First-principles data

ordered Cd0.75Zn0.25Se0.75Te0.25 (Pm, monoclinic), neutral antisite Zn on the Cd sublattice (Zn_Cd) (site 1 of 3), 32-atom cell, μ_i = μ_i(pure element)
functional: r2SCAN+D3(BJ)-ATM
formation enthalpy: -0.1 eV